DFT results

K2CuH2F8 [P21/c]; r2SCAN; incompressibility 19 GPa
triclinic C11H17NO9Zn [P1]; r2SCAN+rVV10; V/N 9.1 Å³ per atom